Computed values

formula; symmetry; case; functional; remark; result
monoclinic Ga2Al2AsPSb2; Pm; Al(Sb)^{0} (site 2 of 2), 32-atom simulation cell; PBE; doubtful; "net spin magnetic moment per cell 0.274 Bohr magnetons; largest local magnetic moment (spin contribution) 0.018 Bohr magnetons"
monoclinic TiZrSe3Te; Pm; Zr(Ti)^{0}, 24-atom supercell, referenced to the pure elements; PBE+D3(BJ); -; ΔEf -0.63 eV
In3Ga3Al2N8; Pm; -; LDA; -; average volume per atom 12.3 Å³ per atom
(100) polar orthorhombic hafnium oxide surface; Pca21; t_film = 7.8 Å; PBEsol; -; VBM depth below vacuum 7.23 eV
trigonal Co8NbTa2Ti; P3m1; -; PBEsol; -; "DOS within ~0.4 eV of EF 1.397 states/eV per atom; spin polarization P close to the Fermi level -7.65 %; largest local magnetic moment (spin contribution) 0.616 Bohr magnetons"
antimony selenide (Sb2Se3); -; V(Sb)^{0} (3-fold site) in a sheet, in the selenium-rich limit, using a cell of 30 atoms; PBE; -; ΔEf 1.47 eV
tetragonal Si3C; P-4m2; -; PBEsol; doubtful: the cell and its end members may not have kept one structure; ΔE_mix vs. Fd-3m C and Fd-3m Si 244.1 meV per atom
(11-20) rhombohedral TiHfC surface; R3m; t_film = 6.3 Å; LDA; -; DOS within ~0.2 eV of EF 0.967 states/eV per atom
monoclinic Te2GeO6; P21/c; F(O) (site 1 of 3), 4.17% F-doped; PBEsol; -; "unit-cell parameter a 5.246 Å; b-axis length 7.114 Å; cell length c 8.855 Å; average distance from the impurity site to the 2 nearest atoms 2.218 Å; ΔV_atom/V_atom 2.105 %"
trigonal InScYN3; P3m1; Sn(Sc), site fraction 1/4; PBEsol; -; "unit-cell parameter a 3.332 Å; cell length c 7.987 Å; average distance from the impurity site to the 6 nearest atoms 2.302 Å; ΔV_atom/V_atom 1.096 %"
(110) tetragonal Au4Mn surface; I4/m; t_film = 9.1 Å; PBEsol; -; magnetic moment 0.87 Bohr magnetons per atom
O3-NaTiO2; R-3m; neutral Ti vacancy, 28-atom cell, from the pure elements; PW91; doubtful: it includes the strain energy of another functional's geometry; ΔEf 1.13 eV
rhombohedral PtTe; R-3m; Sb(Te), 25% Sb-doped; rSCAN; -; DOS within ~0.4 eV of EF 0.467 states/eV per atom
monoclinic AlInS3; Cc; -; PBE+D3(BJ); -; hole effective mass (harmonic mean over directions) 1.378 m_e
rhombohedral GeBiSbTe4; R3m; -; LAK; doubtful: it includes the strain energy of another functional's geometry; heat of formation -0.02 eV/atom
BaH2; Pnma; (100) surface, 16.6 Å film; WC; doubtful: it includes the strain energy of another functional's geometry; surface energy γ 0.43 J/m^2